Calculated properties

| Crystal | Space group | System | Method | Remark | Highest Γ-point phonon frequency [cm^-1] |
|---|---|---|---|---|---|
| As2 Cd2 Cs1 K1 | P-3m1, No. 164 | - | r2SCAN | without LO-TO splitting | 192 |
| MoP2 | C2/m | -3% biaxial strain in the (001) plane | r2SCAN | without LO-TO splitting | 510 |
| As4 Ga3 In2 Sb1 | R3m, No. 160 | on the lattice of In2Ga3P4Sb | PBEsol | without LO-TO splitting | 284 |
| Cu2 I4 Zn1 | I-42m, No. 121 | - | GFN1-xTB (tight binding) | without LO-TO splitting | 188 |
| O2 Rb1 Sc1 | P6_3/mmc, No. 194 | -2% uniaxial strain along [1-100] | PET-OMAD-S (machine-learned potential) | without LO-TO splitting | 603 |
| SrIn2O4 | Ama2 | - | r2SCAN | without LO-TO splitting | 650 |
| ScCuMnGe2 | I-4m2 | on the lattice of YCuMnGe2 | HSE06 | doubtful; without LO-TO splitting | 273 |
| InAl5As4P2 | P3m1 | - | PET-OMAD-S (machine-learned potential) | without LO-TO splitting | 432 |
| C1 In1 Ta1 Ti1 | P-6m2, No. 187 | - | PBEsol | without LO-TO splitting | 664 |
| B1 Br2 Mg1 O3 Tl1 Zn1 | R3, No. 146 | - | r2SCAN | without LO-TO splitting | 1266 |
| Na2 S1 Sn1 Te3 Zn1 | Cm, No. 8 | on the lattice of Ag2ZnSnSTe3 | PET-OMat-S (machine-learned potential) | without LO-TO splitting | 319 |
| Ag3 Au3 F2 H4 | Cm, No. 8 | - | r2SCAN | without LO-TO splitting | 1980 |
| Ag2Au | I4/mmm | +2% biaxial strain in the (001) plane | PBEsol | without LO-TO splitting | 162 |
| Sr9Te2Se | C2/m | - | PBEsol | without LO-TO splitting | 130 |
| half-Heusler HfPtGe | F-43m | - | r2SCAN | without LO-TO splitting | 181 |
| H1 In1 Rb1 Sb1 | P3m1, No. 156 | on the lattice of RbGaSbH | PBEsol | without LO-TO splitting | 1469 |
| Co2 Re1 Ti3 | P4/mmm, No. 123 | - | HSE06 | without LO-TO splitting | 345 |
| In1 Rh2 Sn3 | Fmm2, No. 42 | - | r2SCAN | without LO-TO splitting | 225 |
| CaZnSe2 | R-3m | - | r2SCAN | without LO-TO splitting | 225 |
| Ag1 Ba1 Na1 S4 Sn1 | I-4, No. 82 | - | r2SCAN | without LO-TO splitting | 349 |
| Fe4 Ni5 | I4/mmm, No. 139 | - | EAM (force field) | without LO-TO splitting | 272 |
| Hf3 In1 V2 | Cmmm, No. 65 | - | MACE-MPA-0 (machine-learned potential) | without LO-TO splitting | 141 |
| C1 F2 N2 Sr2 | P-3m1, No. 164 | +1% uniaxial strain along [1-100] | HISS | without LO-TO splitting | 2201 |
| Cd1 Cs1 Sb1 | P4/nmm, No. 129 | on the lattice of CsCdAs | PBEsol | without LO-TO splitting | 160 |